DFT results

Within GGA-PBEsol, the (100) surface plane of Pb5S2Se2Te (I4mm) (8.6 Å film) is found to have a CBM depth below vacuum of 3.8 eV.

A 2D form of MoO6W (Pmn2_1) (2 layers) was studied in HSE06@PBE, where its computed band gap Eg equals 3.0 eV.

Within SCAN, selenium replacing phosphorus in Al2NP (R-3m) (1 in 7) is found to have a density of states within about 0.4 eV of the Fermi energy of 0.166 states/eV per atom.

The (101) surface of BaIr2P2 (I4/mmm) (3.8 Å film) was studied in GGA-PBE, where its density of states within about 0.2 eV of the Fermi energy equals 1.041 states/eV per atom.

Hf2O8TiZr (P2/m) was studied in MACE-MPA-0 (machine-learned potential), where its formation energy from the elements equals -3.5 eV/atom.

Within Stillinger-Weber (force field), Hg2STe (P-4m2) is found to have a bulk elastic modulus of 51 GPa.

Within PBE+D3(BJ), the (11-20) surface plane of In5P3Sb2 (R3m) (4.3 Å film) is found to have a CBM depth below vacuum of 3.6 eV.

P substituting for S in Zn3SSe2 (P3m1) (1 in 4) was studied in GGA-PBEsol, where its computed largest energy gap near the Fermi level equals 1.402 eV and its computed gap between the highest occupied and lowest unoccupied levels equals 0.000 eV.

P substituting for O (next to 2 Cd and 4 Mg) in Mg2CdO3 (C2/m) (8.33% P) was studied in GGA-PBEsol, where its lattice parameter a equals 16.82 Å, its unit-cell parameter b equals 3.033 Å, its unit-cell parameter c equals 6.020 Å, its mean distance between the dopant and its 6 nearest neighbours equals 2.553 Å and its ΔV_atom/V_atom equals 18.54 %.

Within GGA-PBE, a (11-20) film of Ga3Al2Sb5 (about 9 Å thick ({110} on the underlying cubic axes)) is found to have a lattice parameter a of 7.619 Å, a unit-cell parameter b of 18.11 Å, a nearest-neighbor distance averaged over all atoms of 2.679 Å and a thickness d from the bottommost to the topmost atom of 7.207 Å.

C3HfTa2 (Immm) was studied in r²SCAN, where its formation energy from the elements equals -0.9 eV/atom.

In experiments on the (110) surface of AsIn (F-43m), the electron affinity is 4.9 eV (single crystal, (110) face, photoelectric threshold minus gap). Within GGA-PBEsol, the (110) surface plane of cubic AsIn (F-43m) (8.6 Å film) is found to have a CBM depth below vacuum of 4.1 eV.

Within GGA-PBE, a neutral arsenic vacancy defect in zinc-blende AsGa (32-atom cell, As-rich) is found to have a defect formation energy of 3.2 eV.

Within GGA-PBE, a neutral lithium vacancy defect in Ga2LiPd (Fm-3m) (32-atom cell) is found to have a density of states within about 0.4 eV of the Fermi energy of 0.245 states/eV per atom.

Within GGA-PBEsol, oxygen replacing nitrogen (site 2 of 3) in AsGa2N (P3m1) (16.7% O) is found to have a lattice parameter a of 3.614 Å, a unit-cell parameter c of 17.89 Å, a mean distance between the dopant and its 4 nearest neighbours of 2.094 Å and a ΔV_atom/V_atom of 1.497 %.

Within HSE06@PBE, aluminum replacing gallium (3-fold site) in CGa2S (Cm) (under +3.6% of biaxial strain in the (10-10) plane (on the ordered crystal's own axes), 1 in 16) is found to have a computed gap between the highest occupied and lowest unoccupied levels of 1.762 eV.